{"formula": "single Cu adatom on monolayer MoS2 under 1.5% of biaxial tension", "xc": "transition-state theory on rev-vdW-DF2 with r2SCAN+rVV10's prefactor", "remark": "the same calculation in r2SCAN+rVV10 missed its lab check on barriers", "single-path hopping rate in the most favorable direction at 25 °C [s⁻¹]": 4.6e+08, "single-path hopping rate in the most favorable direction at 100 °C [s⁻¹]": 2.9e+09, "single-path hopping rate in the most favorable direction at 250 °C [s⁻¹]": 2.4e+10, "single-path hopping rate in the most favorable direction at 400 °C [s⁻¹]": 7.6e+10}
{"formula": "a single Ru adatom on Co(0001) with a quarter monolayer of O", "xc": "transition-state theory on RPBE", "remark": "not checked against measurements; functionals disagree on its spin; the added element's arrangement is assumed; the prefactor is assumed, and may be tenfold off", "single-path hopping rate in the most favorable direction at 25 °C [s⁻¹]": 6.4e+08, "single-path hopping rate in the most favorable direction at 100 °C [s⁻¹]": 5e+09, "single-path hopping rate in the most favorable direction at 250 °C [s⁻¹]": 5.8e+10, "single-path hopping rate in the most favorable direction at 400 °C [s⁻¹]": 2.4e+11}
{"formula": "single tungsten adatom on Ru(0001) whose surface layer is a quarter Co", "xc": "transition-state theory on r2SCAN+rVV10 with PBEsol's prefactor", "remark": "not checked against measurements; the added element's arrangement is assumed", "single-path hopping rate in the most favorable direction at 25 °C [s⁻¹]": 0.051, "single-path hopping rate in the most favorable direction at 100 °C [s⁻¹]": 28, "single-path hopping rate in the most favorable direction at 250 °C [s⁻¹]": 38000, "single-path hopping rate in the most favorable direction at 400 °C [s⁻¹]": 2.1e+06}
{"formula": "single W adatom on a pseudomorphic Mo monolayer on W(110)", "xc": "transition-state theory on r2SCAN+rVV10", "remark": "not checked against measurements; the added element's arrangement is assumed", "single-path hopping rate in the most favorable direction at 25 °C [s⁻¹]": 0.31, "single-path hopping rate in the most favorable direction at 100 °C [s⁻¹]": 110, "single-path hopping rate in the most favorable direction at 250 °C [s⁻¹]": 89000, "single-path hopping rate in the most favorable direction at 400 °C [s⁻¹]": 3.6e+06}
{"formula": "isolated N adatom on clean β-Mo₂N(001)", "xc": "transition-state theory on RPBE with rev-vdW-DF2's prefactor", "remark": "the same calculation in r2SCAN+rVV10 missed its lab check on barriers", "single-path hopping rate in the most favorable direction at 25 °C [s⁻¹]": 8.4e-07, "single-path hopping rate in the most favorable direction at 100 °C [s⁻¹]": 0.0059, "single-path hopping rate in the most favorable direction at 250 °C [s⁻¹]": 140, "single-path hopping rate in the most favorable direction at 400 °C [s⁻¹]": 36000}
{"formula": "one Rh adatom on pristine θ-TaN(0001) with Ta termination", "xc": "transition-state theory on RPBE with rev-vdW-DF2's prefactor", "remark": "the same calculation in r2SCAN+rVV10 missed its lab check on barriers", "single-path hopping rate in the most favorable direction at 25 °C [s⁻¹]": 170000, "single-path hopping rate in the most favorable direction at 100 °C [s⁻¹]": 4.7e+06, "single-path hopping rate in the most favorable direction at 250 °C [s⁻¹]": 2.1e+08, "single-path hopping rate in the most favorable direction at 400 °C [s⁻¹]": 1.7e+09}
{"formula": "a single Fe adatom on graphene", "xc": "transition-state theory on r2SCAN+rVV10", "remark": "this method missed its lab check on barriers; functionals disagree on its spin; only a scale, as the barrier is under 3 kT", "single-path hopping rate in the most favorable direction at 25 °C [s⁻¹]": 1e+11, "single-path hopping rate in the most favorable direction at 100 °C [s⁻¹]": 1.9e+11, "single-path hopping rate in the most favorable direction at 250 °C [s⁻¹]": 3.8e+11, "single-path hopping rate in the most favorable direction at 400 °C [s⁻¹]": 5.6e+11}
{"formula": "a single Ag adatom on Cu(111)", "xc": "transition-state theory on r2SCAN+rVV10", "remark": "this method missed its lab check on barriers; only a scale, as the barrier is under 3 kT", "single-path hopping rate in the most favorable direction at 25 °C [s⁻¹]": 2.3e+11, "single-path hopping rate in the most favorable direction at 100 °C [s⁻¹]": 3.2e+11, "single-path hopping rate in the most favorable direction at 250 °C [s⁻¹]": 4.7e+11, "single-path hopping rate in the most favorable direction at 400 °C [s⁻¹]": 5.9e+11}
{"formula": "a single W adatom on one layer of pseudomorphic Pd on Mo(110)", "xc": "transition-state theory on RPBE with r2SCAN+rVV10's prefactor", "remark": "not checked against measurements; the adatom is metastable, as it's lower once it enters or rearranges the surface; the added element's arrangement is assumed", "single-path hopping rate in the most favorable direction at 25 °C [s⁻¹]": 0.022, "single-path hopping rate in the most favorable direction at 100 °C [s⁻¹]": 17, "single-path hopping rate in the most favorable direction at 250 °C [s⁻¹]": 36000, "single-path hopping rate in the most favorable direction at 400 °C [s⁻¹]": 2.4e+06}
{"formula": "isolated Pt adatom on 2 ML of pseudomorphic Pt on Ir(111)", "xc": "transition-state theory on PBEsol with r2SCAN+rVV10's prefactor", "remark": "not checked against measurements; the added element's arrangement is assumed", "single-path hopping rate in the most favorable direction at 25 °C [s⁻¹]": 9e+07, "single-path hopping rate in the most favorable direction at 100 °C [s⁻¹]": 6.6e+08, "single-path hopping rate in the most favorable direction at 250 °C [s⁻¹]": 6.4e+09, "single-path hopping rate in the most favorable direction at 400 °C [s⁻¹]": 2.3e+10}
{"formula": "single Ag adatom on clean α-Al₂O₃(0001)", "xc": "transition-state theory on HSE06//r2SCAN+rVV10", "remark": "the same calculation in r2SCAN+rVV10 missed its lab check on barriers; the prefactor is assumed, and may be tenfold off; only a scale, as the barrier is under 3 kT", "single-path hopping rate in the most favorable direction at 400 °C [s⁻¹]": 7.4e+11}
{"formula": "one Cu atom coadsorbed with 0.25 monolayer of N on Rh(111)", "xc": "transition-state theory on r2SCAN+rVV10 with PBEsol's prefactor", "remark": "not checked against measurements; the slab's magnetism may be an artefact; the added element's arrangement is assumed", "single-path hopping rate in the most favorable direction at 25 °C [s⁻¹]": 1.4e+08, "single-path hopping rate in the most favorable direction at 100 °C [s⁻¹]": 1e+09, "single-path hopping rate in the most favorable direction at 250 °C [s⁻¹]": 9.9e+09, "single-path hopping rate in the most favorable direction at 400 °C [s⁻¹]": 3.5e+10}
{"formula": "Au adatom on bare TiN(100)", "xc": "transition-state theory on RPBE with r2SCAN+rVV10's prefactor", "remark": "the same calculation in r2SCAN+rVV10 missed its lab check on barriers; the program warned about an electronic state", "single-path hopping rate in the most favorable direction at 25 °C [s⁻¹]": 8e+09, "single-path hopping rate in the most favorable direction at 100 °C [s⁻¹]": 1.8e+10}
{"formula": "a single Mn adatom on monolayer WSe2", "xc": "transition-state theory on rev-vdW-DF2 with r2SCAN+rVV10's prefactor", "remark": "the same calculation in r2SCAN+rVV10 missed its lab check on barriers", "single-path hopping rate in the most favorable direction at 25 °C [s⁻¹]": 1e+11}
{"formula": "lone Ag ad-atom on Ti(0001)", "xc": "transition-state theory on r2SCAN+rVV10 with PBEsol's prefactor", "remark": "this method missed its lab check on barriers; only a scale, as the barrier is under 3 kT", "single-path hopping rate in the most favorable direction at 25 °C [s⁻¹]": 3.5e+11, "single-path hopping rate in the most favorable direction at 100 °C [s⁻¹]": 4.7e+11, "single-path hopping rate in the most favorable direction at 250 °C [s⁻¹]": 6.8e+11, "single-path hopping rate in the most favorable direction at 400 °C [s⁻¹]": 8.3e+11}
{"formula": "W adatom on bare MgO(100)", "xc": "transition-state theory on rev-vdW-DF2 with r2SCAN+rVV10's prefactor", "remark": "the same calculation in r2SCAN+rVV10 missed its lab check on barriers; assumes that the spin changes freely along the path", "single-path hopping rate in the most favorable direction at 25 °C [s⁻¹]": 1.6e-06, "single-path hopping rate in the most favorable direction at 100 °C [s⁻¹]": 0.0083, "single-path hopping rate in the most favorable direction at 250 °C [s⁻¹]": 140, "single-path hopping rate in the most favorable direction at 400 °C [s⁻¹]": 30000}
{"formula": "a single Cu adatom on Si(111), with one F on each top Si atom", "xc": "transition-state theory on rev-vdW-DF2 with r2SCAN+rVV10's prefactor", "remark": "the same calculation in r2SCAN+rVV10 missed its lab check on barriers; a lower route may have been missed; the adatom is metastable, as it's lower once it enters or rearranges the surface; an idealized termination", "single-path hopping rate in the most favorable direction at 25 °C [s⁻¹]": 3.5, "single-path hopping rate in the most favorable direction at 100 °C [s⁻¹]": 810, "single-path hopping rate in the most favorable direction at 250 °C [s⁻¹]": 400000, "single-path hopping rate in the most favorable direction at 400 °C [s⁻¹]": 1.2e+07}
{"formula": "lone Fe ad-atom on Ag(111)", "xc": "transition-state theory on r2SCAN+rVV10", "remark": "this method missed its lab check on barriers; only a scale, as the barrier is under 3 kT", "single-path hopping rate in the most favorable direction at 100 °C [s⁻¹]": 1.5e+11, "single-path hopping rate in the most favorable direction at 250 °C [s⁻¹]": 3.2e+11, "single-path hopping rate in the most favorable direction at 400 °C [s⁻¹]": 4.9e+11}
{"formula": "Mo adatom on bare ZrN(100)", "xc": "transition-state theory on RPBE", "remark": "the same calculation in r2SCAN+rVV10 missed its lab check on barriers; the program warned about an electronic state; the prefactor is assumed, and may be tenfold off", "single-path hopping rate in the most favorable direction at 25 °C [s⁻¹]": 3e-10, "single-path hopping rate in the most favorable direction at 100 °C [s⁻¹]": 1.2e-05, "single-path hopping rate in the most favorable direction at 250 °C [s⁻¹]": 2.1, "single-path hopping rate in the most favorable direction at 400 °C [s⁻¹]": 1800}
{"formula": "lone Ag ad-atom on Ta(110)", "xc": "transition-state theory on RPBE with r2SCAN+rVV10's prefactor", "remark": "the same calculation in r2SCAN+rVV10 missed its lab check on barriers", "single-path hopping rate in the most favorable direction at 25 °C [s⁻¹]": 1.1e+08, "single-path hopping rate in the most favorable direction at 100 °C [s⁻¹]": 6.7e+08, "single-path hopping rate in the most favorable direction at 250 °C [s⁻¹]": 5.5e+09, "single-path hopping rate in the most favorable direction at 400 °C [s⁻¹]": 1.7e+10}
{"formula": "lone Ni ad-atom on Al(111)", "xc": "transition-state theory on r2SCAN+rVV10", "remark": "this method missed its lab check on barriers; only a scale, as the barrier is under 3 kT", "single-path hopping rate in the most favorable direction at 25 °C [s⁻¹]": 2.6e+11, "single-path hopping rate in the most favorable direction at 100 °C [s⁻¹]": 4.3e+11, "single-path hopping rate in the most favorable direction at 250 °C [s⁻¹]": 7.4e+11, "single-path hopping rate in the most favorable direction at 400 °C [s⁻¹]": 1e+12}
{"formula": "a single Co adatom on bare CoSi2(111), ending in a Si-Co-Si trilayer", "xc": "transition-state theory on RPBE with r2SCAN+rVV10's prefactor", "remark": "the same calculation in r2SCAN+rVV10 missed its lab check on barriers", "single-path hopping rate in the most favorable direction at 25 °C [s⁻¹]": 6.7e-17, "single-path hopping rate in the most favorable direction at 100 °C [s⁻¹]": 4.8e-11, "single-path hopping rate in the most favorable direction at 250 °C [s⁻¹]": 0.00023, "single-path hopping rate in the most favorable direction at 400 °C [s⁻¹]": 1.2}
{"formula": "one Si atom adsorbed on bare NiSi(010) (Pnma, b < a and b < c)", "xc": "transition-state theory on rev-vdW-DF2 with r2SCAN+rVV10's prefactor", "remark": "the same calculation in r2SCAN+rVV10 missed its lab check on barriers; the thin slab distorts; the surface is metastable, as it has a lower form", "single-path hopping rate in the most favorable direction at 25 °C [s⁻¹]": 0.00092, "single-path hopping rate in the most favorable direction at 100 °C [s⁻¹]": 1.4, "single-path hopping rate in the most favorable direction at 250 °C [s⁻¹]": 6000, "single-path hopping rate in the most favorable direction at 400 °C [s⁻¹]": 620000}
{"formula": "single copper adatom on gold (111) subjected to 3% in-plane biaxial compression", "xc": "transition-state theory on PBEsol with r2SCAN+rVV10's prefactor", "remark": "not checked against measurements; only a scale, as the barrier is under 3 kT", "single-path hopping rate in the most favorable direction at 100 °C [s⁻¹]": 1.4e+11, "single-path hopping rate in the most favorable direction at 250 °C [s⁻¹]": 3.1e+11, "single-path hopping rate in the most favorable direction at 400 °C [s⁻¹]": 5e+11}